crystal & symmetry & case & method & remark & result \\
\hline
RbLuO$_2$ & R$\bar{3}$m & - & an estimate of Ce³⁺'s light (r2SCAN+U ΔSCF and a learned potential's force constants, scaled to measurement) & - & est. Ce(III) 5d-to-4f transition energy in emission 1.80 eV \\
Ag$_2$ZnGeTe$_4$ & I$\bar{4}$ & - & the study of doping limits (r2SCAN, against HSE06's band edges) & - & CBM energy minus n-type Fermi-level pinning energy 0.209 eV; E$_F$ − E$_V$ at the p-type doping limit -0.13 eV \\
Na3Fe5O9 & C2/c & - & r2SCAN+rVV10 & - & modulus of rigidity (G) 37 GPa; Young's modulus of elasticity 97 GPa \\
bismuth oxysulfide & Pnnm & Ru$_{Bi}$ & the study of a defect (r2SCAN, against HSE06's band edges) & - & formation energy of the defect with the Fermi level at mid-gap, under growth conditions that favour it 1.81 eV \\
Co8Cu & I4/mmm & - & r2SCAN & - & atomic volume 10.9 Å³/atom \\
Sc6Ir7Ga16 & Fm-3m & - & r2SCAN & - & formation enthalpy -0.70 eV/atom \\
ThCo$_2$Sn$_2$ & P4/nmm & - & r2SCAN & - & bulk modulus B$_0$ 103 GPa \\
Ti$_6$GaC & R$\bar{3}$ & - & PBEsol & - & atomic volume 15.1 Å³/atom \\
ZrMn$_2$ (21$\bar{3}$0) & P6$_3$/mmc & - & r2SCAN & - & vacuum work function 3.79 eV \\
wurtz-kesterite CZTS & - & - & HSE06 & - & theoretical band-gap energy 1.37 eV \\
NaAlSe$_2$ & I4/mcm & - & HSE06 & - & total magnetic moment per atom 0.00 Bohr magnetons per atom \\
PmTiNbO6 & P312 & - & HSE06 & 4f levels left out & theoretical E$_g$ (direct) 5.09 eV; theoretical band gap with SOC 5.09 eV \\